An O atom (bonded to 1 In, 1 Ga and 1 Zn; 3.74 Å from the defect) at interstitial H (charge -1; as a hydroxyl; nearest metals Zn at 2.3 Å, In at 2.5 Å, In at 2.6 Å, In at 2.7 Å and In at 2.9 Å) in a-InGaZnO4 (cooling rate 270 K/ps) was studied in r2SCAN meta-GGA (remark: not checked against measurements; a learned potential made the glass; metals trap two of the electrons, and in HSE06 such forms are almost never as stable as charge +1; without the cell's charged background, about 0.2 eV higher per unit of positive charge; with the core hole its sign may differ), where its initial-state O 1s core-level shift (CLS) from the mean O binding energy in the defect-free film equals -0.41 eV and its initial-state chemical shift of the O 1s XPS binding energy from the same atom's defect-free value equals -0.24 eV.